DFT results

Task: estimate the r2SCAN+U result for a (0001)-oriented surface of Ag$_2$MnTeO$_6$ (R3) (Ag termination above 3 O and Te, from the bulk band edges).
Answer: ionisation energy 5.2 eV

Q: What does HSE06 give for the (210) surface of Cd4BeTe5 (I-4) (ending in Te over Cd4BeTe3, from the bulk band edges)?
A: The ionisation energy is 5.7 eV.

Q: What does HSE06 give for the (10-10) surface of Al2WO6 (P-31m) (ending in AlO2 over WO2, from the bulk band edges)?
A: The ionisation energy is 6.8 eV.

Q: What does r2SCAN give for a (001)-oriented surface of AgCu$_2$PSe$_4$ (I$\bar{4}$2m) (a half layer of Cu termination above 2 Se, from the bulk band edges)?
A: The ionisation energy is 4.8 eV.

Task: estimate the r2SCAN result for a (110)-oriented surface of luzonite Ga$_3$AlAs$_4$ (Ga$_2$As$_2$ termination above GaAlAs$_2$, from the bulk band edges).
Answer: ionisation energy 5.3 eV

Q: What does HSE06 give for a (10$\bar{1}$0)-oriented surface of La$_3$MnGa$_5$O$_{14}$ (P321) (O termination above La, from the bulk band edges)?
A: The ionisation energy is 7.4 eV.

Task: estimate the HSE06 result for a (010)-oriented surface of LiBa$_3$Ru$_2$O$_9$ (Cmcm) (Ba termination above a half layer of Li$_2$O$_2$ and 4 O, from the bulk band edges).
Answer: ionisation energy 4.9 eV

Q: What does HSE06 give for Cu2 Mg1 S1 Si1 Te3 (0 0 1) (Cm, #8) (top layer a half layer of Cu, then Te, from the bulk band edges)?
A: The ionisation energy is 5.1 eV.

Task: estimate the HSE06 result for the (110) surface of Ag2SnSiTe4 (Fmm2) (ending in Te over Te and Ag2SnSi, from the bulk band edges).
Answer: ionisation energy 5.1 eV

Q: What does HSE06 give for a (010)-oriented surface of SrAl$_2$SiO$_3$N$_2$ (P2$_1$2$_1$2$_1$) (N (out of AlN) termination above Al (out of AlN), Sr, O, AlON, SiO, SiO, AlON, O, Sr, AlN, AlN and Sr, from the bulk band edges)?
A: The ionisation energy is 6.4 eV.

Q: What does r2SCAN give for a (011)-oriented surface of YCuHfS$_4$ (Imma) (a half layer of Y termination above Cu, from the bulk band edges)?
A: The ionisation energy is 3.6 eV.

Q: What does r2SCAN+U give for the (001) surface of SrFe(PO4)F2 (P21/c) (ending in O over O (out of SrPO), F, SrP (out of SrPO) and O2F, from the bulk band edges)?
A: The ionisation energy is 7.6 eV.